First-principles data

Calculations on InGaAl2SbAs3 [Cm] with HSE06 yield a Sb–neighbour distance averaged over the 4 closest atoms of 2.648 Å and an As–neighbour distance averaged over the 4 closest atoms of 2.531 Å.
Calculations on Sc4Y3N7 [Immm] with r²SCAN yield an E_form of -2.04 eV per atom.
Calculations on Ti2MoB6 [P6/mmm] with PBEsol (remark: without LO-TO splitting) yield a highest-frequency Γ mode without LO–TO splitting of 927 cm^-1.
With PBEsol+D4, we obtain for BaLaNO [R3m] (+1% biaxial strain in the (10-10) plane) a ΔE vs. the undeformed cell of 0.504 meV/atom and an average of the two in-plane principal stresses (tension taken as positive) of 0.976 GPa.
With PET-OMat-S (machine-learned potential), we obtain for AgCu [Pm3̄m, cubic] a V/N of 14.8 Å³ per atom.
With HISS, we obtain for BAl₃N₃P [Amm2, orthorhombic] a calculated lowest direct bandgap of 2.198 eV.
With r²SCAN, we obtain for KHgBiBr₃Cl₃ [P1, triclinic] an electron effective mass m* of 0.84 m_0.
With PBEsol, we obtain for stannite Cu₂CdGeS₄ a Debye temperature Θ_D from the average sound velocity of 311.5 K.
With r²SCAN, we obtain for ScAl₅N₆ [P3m1, trigonal] ((0001)-plane biaxial strain: +3%) a perpendicular strain ε_⊥ along the (0001) normal of -2.240 %.
Calculations on MoO₃-II with HISS yield a calculated E_g of 3.91 eV. In the lab, MoO3 (Pnma) shows an optical gap of 3.05 eV (approximate).
With LDA, we obtain for Na₂YAgI₆ [R3, rhombohedral] an electron effective mass m* of 1.01 m_0.
Calculations on ordered AlP₀.₂₅As₀.₂₅Sb₀.₅ [Pmm2, orthorhombic] with mTASK (remark: doubtful) yield an electron effective mass m* of 0.31 m_0.